First-principles data

PBEsol+DMFT gives Nb3WO8 [Pm-3m, #221] (+2.4% [111] uniaxial strain, lateral dimensions fixed) a maximum long-time d-shell magnetic moment in the paramagnetic phase of 1.466 μ_B, a maximum instantaneous local moment of a d shell of 1.900 μ_B and a mass enhancement m*/m of 3.388.
r2SCAN+SOC predicts that BaSnF6 [R-3m, #166] (+2% [11-20] uniaxial strain, lateral dimensions fixed) has a strain energy Es of 1.672 meV atom⁻¹ and a uniaxial stress (tension positive) of 1.687 GPa.
AM05 predicts that Rh4Sn3Pb5 [P-43m, #215] (uniaxial [110] strain of +2.4%) has a calculated band-gap energy of 0.0 eV.
DFT (r2SCAN) predicts that BeAuVO4 [I-4, #82] has a minimum optical phonon frequency ω_min at the Γ point (imaginary modes negative) of -71.80 cm^-1, a one-third of the trace of the high-frequency dielectric tensor of 5.239 and a direction-averaged n(0) of 2.289.